DFT results

| formula | symmetry | theory | result |
|---|---|---|---|
| Ir2PdNi | R-3m | MACE-MPA-0 (machine-learned potential) | polycrystalline shear modulus in the Voigt-Reuss-Hill approximation 122.7 GPa; polycrystalline Young's modulus (Hill) 321.9 GPa; C11 505.0 GPa; C12 220.0 GPa; C13 168.0 GPa; C33 459.8 GPa |
| monoclinic NbMo3As6 | Cm | PET-OMAD-S (machine-learned potential) | polycrystalline shear modulus in the Voigt-Reuss-Hill approximation 72.79 GPa; polycrystalline Young's modulus (Hill) 181.6 GPa; largest normal-mode wavenumber at the simulation cell's Brillouin-zone center 312.3 1/cm; formation energy referenced to the C2/m phases of Mo2As3 and Nb2As3 -6.112 meV atom⁻¹; Voigt-Reuss-Hill Poisson ratio ν_VRH 0.247; v_L (polycrystal) 5.212 km s⁻¹ |